First-principles data

Within HSE, substitutional Ag on the Ga site (AgGa) in cubic GaAs (charge -1, spin 1/2, about C1 symmetry, nucleus: As with 3 Ga at 2.40 to 2.43 Å and 1 Ag at 2.51 Å, 4.09 Å from the atom with the most spin) (remark: sensitive to the k-mesh) is found to have a quadrupole coupling eQVzz/h of ⁷⁵As of -79.7 MHz, a field-gradient asymmetry η of 0.19, a net spin on the atom (in its Voronoi cell) of 0.054 electrons, a net s spin on the atom (in its PAW sphere) of 0.001 electrons, a net p spin on the atom (in its PAW sphere) of 0.029 electrons and a net d spin on the atom (in its PAW sphere) of 0.001 electrons.